Computed values

Q: What does r²SCAN give for tetragonal PtPb2 in No. 140?
A: The E_form is -0.2 eV atom⁻¹.

Task: estimate the r2SCAN+rVV10 result for YZnSi in P-6m2.
Answer: total magnetic moment per atom 0.0 μB per atom

Q: What does r2SCAN+rVV10 give for LiScTe2 in P3m1 (remark: without LO-TO splitting)?
A: The highest optical phonon frequency at Γ is 349 cm⁻¹.

Q: What does DD-r2SCANH give for LiClF2 in C2?
A: The DD-r²SCANH Eg(min. direct) − Eg(fundamental) is 0.10 eV.

Q: What does a learned potential, quasi-harmonic to first order, on a structure that the potential relaxed and DFT didn't give for cubic Mg4Ir7Ge6 in No. 229?
A: The average linear thermal expansion coefficient at 300 K (machine-learning potential) is 9.3 ×10⁻⁶ K⁻¹, the mean linear thermal expansion coefficient from 300 to 1000 K predicted by a machine-learning potential is 9.7 ×10⁻⁶ K⁻¹, the average Grüneisen parameter at 300 K from a machine-learning potential is 1.93, the (∂P/∂T)_V at 300 K from a machine-learned interatomic potential is 4.86 MPa/K, the αa(300 K) from a machine-learned interatomic potential is 9.3 ×10⁻⁶ K⁻¹ and the MLIP-predicted axial thermal expansion coefficient αb at 300 K is 9.3 ×10⁻⁶ K⁻¹.

Task: estimate the r²SCAN result for tetragonal Be2AlB2 in No. 139.
Answer: average volume per atom 8 Å3/atom

Task: estimate the r²SCAN result for orthorhombic ThIrSi2 in No. 63.
Answer: average volume per atom 19 Å3/atom

Task: estimate the r2SCAN+rVV10 result for orthorhombic Pb2SnCl6 in No. 62.
Answer: density 5.33 g/cm³, decomposition energy (negative if stable) 4 meV per atom and cohesive energy 3.33 eV atom⁻¹

Q: What does r2SCAN+rVV10 give for monoclinic Rb4Zr3Se14 in No. 15?
A: The total magnetic moment per atom is 0.0 μB per atom.

Q: What does HSE give for downeyite (SeO2)?
A: The theoretical Eg is 5.1 eV.

Q: What does HSE give for NaCdAs in Pnma?
A: The theoretical minimum direct band gap is 0.19 eV, the density is 5.09 g/cm³ and the decomposition energy (negative if stable) is -92 meV per atom.

Task: estimate the r2SCAN+rVV10 result for trigonal Li2CeBr6 in No. 162.
Answer: theoretical Eg 1.4 eV